First-principles data

Sn₃Se₄S (C2/m); r²SCAN+rVV10; fraction of the Wulff shape covered by the predominant {hkl} family: 55 %; flatness of the minimum-surface-energy crystal shape: 2.03; crystal elongation from the Wulff construction: 2.1; energy of formation of a 5 nm nanocrystal: -0.349 eV per atom
KSc₄Zr₄Nb₂C₉F₂ (R-3m); r²SCAN+rVV10; fraction of the Wulff shape covered by the predominant {hkl} family: 66 %; crystal elongation from the Wulff construction: 1; ECS sphericity: 0.60; energy of formation of a 5 nm nanocrystal: -1.133 eV per atom
Cs₂RbCuWSeS₄ (P2₁/m); r²SCAN+rVV10; fraction of the Wulff shape covered by the predominant {hkl} family: 22 %; flatness of the minimum-surface-energy crystal shape: 1.2; ECS sphericity: 0.91; energy of formation of a 5 nm nanocrystal: -0.989 eV per atom
RbNa2Al4Ti6N13 (P3m1); r²SCAN+rVV10; fraction of the Wulff shape covered by the predominant {hkl} family: 61 %; energy of formation of a 5 nm nanocrystal: -1.402 eV per atom; ECS sphericity: 0.71
ordered Na₀.₅Li₂.₅NbSi₄O₁₂ (P1); r2SCAN; fraction of the Wulff shape covered by the predominant {hkl} family: 86 %
Sc₄TiN₅ (I4/mmm); r2SCAN (remark: 100% if the elements aren't told apart); fraction of the Wulff shape covered by the predominant {hkl} family: 67 %
AgAl₂O₄ (P2₁/m), face: (1 1 -2); PBEsol; fraction of the Wulff shape covered by the predominant {hkl} family: 74 %; crystal elongation from the Wulff construction: 1.01
BaRhIn (P2₁/c); r²SCAN+rVV10; fraction of the Wulff shape covered by the predominant {hkl} family: 26 %; weighted surface energy γ̄ (Wulff shape): 0.82 J m-2; energy of formation of a 5 nm nanocrystal: -0.295 eV per atom; ECS sphericity: 0.93
CsRb₂Bi₂Ta₃O₁₂ (R-3m); r2SCAN; fraction of the Wulff shape covered by the predominant {hkl} family: 77 %; flatness of the minimum-surface-energy crystal shape: 6.29; crystal elongation from the Wulff construction: 1; energy of formation of a 5 nm nanocrystal: -2.360 eV per atom
RbHf₃N₄ (P-6m2); r2SCAN; fraction of the Wulff shape covered by the predominant {hkl} family: 63 %; crystal elongation from the Wulff construction: 1; ECS sphericity: 0.71
Hf₂Te (P4/nmm); r2SCAN; fraction of the Wulff shape covered by the predominant {hkl} family: 88 %; flatness of the minimum-surface-energy crystal shape: 15.63; crystal elongation from the Wulff construction: 1
Na₂Hf₅Sn₂B₈ (P-3m1); r2SCAN; fraction of the Wulff shape covered by the predominant {hkl} family: 75 %; crystal elongation from the Wulff construction: 1